Computed values

Sr2Ca6Rh (Fm-3m) by r²SCAN -> average Bader charge of Sr 0.75 e, average Bader charge of Ca 0.37 e, average Bader charge of Rh -3.74 e
triclinic RbKMnS<sub>3</sub> (P-1, #2) by r2SCAN+rVV10 -> ΔE to next VB (same spin) 0.00 eV
orthorhombic Y<sub>6</sub>CoSn<sub>2</sub> (Imm2, #44) by r²SCAN -> n(Y 4d) per atom summed over filled states 2.0, DOS-weighted average of E − E<sub>F</sub> over occupied Y 4d states -1.43 eV, n(Co 3d) per atom summed over filled states 7.8, DOS-weighted average of E − E<sub>F</sub> over occupied Co 3d states -1.84 eV, n(Sn 5s) per atom summed over filled states 1.4, DOS-weighted average of E − E<sub>F</sub> over occupied Sn 5s states -7.40 eV
orthorhombic C<sub>7</sub>H<sub>7</sub>NO<sub>4</sub> (Pna2<sub>1</sub>, #33) by r2SCAN+rVV10 -> average Bader charge of C 0.27 e, average Bader charge of H 0.16 e, average Bader charge of O -0.84 e, average Bader charge of N 0.35 e
tetragonal SrZn<sub>11</sub> (I4<sub>1</sub>/amd, #141) by r²SCAN -> hyperbolic window width 0.00 eV, mean interband ε″ (800–2500 nm) 56
tetragonal PuRh<sub>2</sub>Au (P4/mmm, #123) by r²SCAN -> unscreened Drude plasma energy 4.73 eV, unscreened plasma energy (minimum over polarisation directions) 4.41 eV, energy of the lowest plasmon mode 13.06 eV, solar energy absorption of an opaque layer 47 %, luminous transmittance of a 10 nm thick film 19 %, hyperbolic window width 0.00 eV
cubic Cs<sub>2</sub>CeUSe<sub>6</sub> (Fm-3m, #225) by r2SCAN+rVV10 -> average QTAIM atomic volume of Cs 37.2 Å³, average QTAIM atomic volume of Ce 19.6 Å³, average QTAIM atomic volume of U 18.6 Å³, average QTAIM atomic volume of Se 36.2 Å³
tetragonal Ti<sub>8</sub>IrPd<sub>3</sub> (P4/mmm, #123) by r²SCAN -> elastic constant C<sub>11</sub> 256 GPa, elastic constant C<sub>12</sub> 111 GPa, elastic constant C<sub>13</sub> 134 GPa, elastic constant C<sub>33</sub> 189 GPa, elastic constant C<sub>44</sub> 95.5 GPa, elastic constant C<sub>66</sub> 78.3 GPa
YZn3 (Cmcm) by r²SCAN -> average QTAIM atomic volume of Y 16.2 Å³, average QTAIM atomic volume of Zn 19.1 Å³
La3Ni4Sb4 (Immm) by r²SCAN -> σ<sub>abs</sub>/V for a small spherical nanoparticle in water at λ = 400–700 nm 17 μm²/μm³, σ<sub>abs</sub>/V for a small spherical nanoparticle in water at λ = 700–1350 nm 6.2 μm²/μm³
monoclinic Pd<sub>3</sub>AuZn<sub>6</sub> (P2<sub>1</sub>/m, #11) by r²SCAN -> density of states at the Fermi level with spin-orbit coupling 0.30 per eV per atom
rhombohedral MnPt<sub>3</sub>Te<sub>8</sub> (R-3m, #166) by r2SCAN+rVV10 -> V<sub>zz</sub> at the Mn nucleus 1.40 ×10²¹ V/m², quadrupole asymmetry parameter for manganese 0.00, Mn NQCC (absolute value) 11.1 MHz, highest zero-field quadrupole resonance frequency of the Mn nuclei 3.34 MHz
orthorhombic Sr<sub>2</sub>MgAl<sub>2</sub> (Immm, #71) by r²SCAN -> magnetic moment per atom 0.05 μ_B/atom
monoclinic Li<sub>4</sub>PbPdO<sub>6</sub> (C2, #5) by r²SCAN -> average QTAIM atomic volume of Li 3.1 Å³, average QTAIM atomic volume of Pb 13.5 Å³, average QTAIM atomic volume of Pd 10.6 Å³, average QTAIM atomic volume of O 14.0 Å³
tetragonal Nb<sub>8</sub>RhSi<sub>2</sub>Sb<sub>4</sub> (I-42m, #121) by r²SCAN -> n(Sb 5s) per atom summed over filled states 1.4, DOS-weighted average of E − E<sub>F</sub> over occupied Sb 5s states -10.68 eV, n(Sb 5p) per atom summed over filled states 3.4, DOS-weighted average of E − E<sub>F</sub> over occupied Sb 5p states -4.17 eV
monoclinic Cs<sub>2</sub>Ti<sub>6</sub>O<sub>13</sub> (C2/m, #12) by r²SCAN -> electron density-of-states effective mass 4.3 m_e, N<sub>C</sub> (300 K) 2.2e+20 per cm³, E<sub>CB2</sub> − E<sub>CB1</sub> 0.02 eV, m<sub>h</sub>* 3.6 m_e, valence-band density-of-states effective mass 4.4 m_e, valence band effective density of states N<sub>v</sub> at 300 K 2.3e+20 per cm³